Q: What does r2SCAN give for Mg6Ga5Al in Immm, orthorhombic?
A: The ρλ product along the least favorable axis is 11.0 ×10⁻¹⁶ Ω m².

Q: What does r2SCAN+rVV10 give for AuPbSb in P63mc, hexagonal?
A: The ρλ product along the least favorable axis is 34.8 ×10⁻¹⁶ Ω m².

Task: estimate the r2SCAN result for BaPd5 in P6/mmm, hexagonal.
Answer: ρλ product along the least favorable axis 14.9 ×10⁻¹⁶ Ω m²

Q: What does r2SCAN+rVV10 give for La6Ge3SeS2 in C2/m, monoclinic?
A: The ρλ product along the least favorable axis is 155 ×10⁻¹⁶ Ω m².

Q: What does r2SCAN give for Ba2AgAu2 in C2/m, monoclinic?
A: The ρλ product along the least favorable axis is 40.3 ×10⁻¹⁶ Ω m².

Task: estimate the r2SCAN result for Y6As3P2Te in C2/m.
Answer: ρλ product along the least favorable axis 49.0 ×10⁻¹⁶ Ω m²

Q: What does r2SCAN give for SmOs4B4 in P42/n, tetragonal?
A: The ρλ product along the least favorable axis is 20.7 ×10⁻¹⁶ Ω m².

Q: What does r2SCAN+rVV10 give for La2Y3Se4 in Immm?
A: The ρλ product along the least favorable axis is 30.5 ×10⁻¹⁶ Ω m² and the spin polarisation of the current is -26 %.

Q: What does r2SCAN give for Hf6MnAl2 in P-62m?
A: The ρλ product along the least favorable axis is 28.9 ×10⁻¹⁶ Ω m².

Task: estimate the r2SCAN result for ScCo2Ga3 in P6/mmm, hexagonal.
Answer: ρλ product along the least favorable axis 23.4 ×10⁻¹⁶ Ω m² and spin polarisation of the current 4 %

Task: estimate the r2SCAN result for FeRh4IrPt2 in P2/m, monoclinic.
Answer: ρλ product along the least favorable axis 22.0 ×10⁻¹⁶ Ω m²

Task: estimate the r2SCAN result for Ti2N2F in I4/mmm.
Answer: ρλ product along the least favorable axis 20.8 ×10⁻¹⁶ Ω m²